Calculated properties

Crystal	Space group	Method	Result
FeNaK2O3	P-1, #2	r2SCAN, with faces that a learned potential relaxed and DFT didn't	energy of formation of a 5 nm nanocrystal based on surface slabs optimised with an ML potential instead of DFT -1.559 eV per atom
Zn2Ca	P63/mmc, #194	DFT (r2SCAN)	bulk modulus B_0 55 GPa
InHo	Pm-3m, #221	DFT (PBEsol)	elastic shear modulus 23 GPa; Young's modulus of elasticity 62 GPa
cesium tetrabromozincate (Cs2ZnBr4)	Pnma, #62	hybrid DFT (HSE06)	calculated energy band gap 5.16 eV